Q: What does DFT (PBEsol) give for Ba2Cu4Sn3Bi in P-4m2 (+2% biaxial strain in the (100) plane, other dimensions held) (remark: doubtful)?
A: The density of states within about 0.2 eV of the Fermi energy is 0.548 states/eV per atom.

Q: What does optB88-vdW+SOC give for NpPt in Cmcm, orthorhombic (+2% biaxial strain parallel to (001))?
A: The density of states within about 0.2 eV of the Fermi energy is 2.771 states/eV per atom, the max. atomic spin moment ms is 3.234 μB and the maximum on-site orbital magnetic moment (absolute value) is 3.250 μB.

Task: estimate the DFT (r2SCAN) result for Y4AlSb5 in I4/m, tetragonal.
Answer: density of states within about 0.2 eV of the Fermi energy 0.264 states/eV per atom

Q: What does DFT (r2SCAN) give for CaLaIr4As4 in P4/mmm, tetragonal (+1.5% biaxial strain parallel to (001))?
A: The density of states within about 0.2 eV of the Fermi energy is 0.475 states/eV per atom, the strain-induced change in total energy is 6.214 meV per atom and the half-trace of the in-plane stress tensor (compression negative) is 3.316 GPa.